Simulation summary

With DFT-r2SCAN, we obtain for Ti4MoBi [C2/m] a formation energy per atom of -0.13 eV atom⁻¹.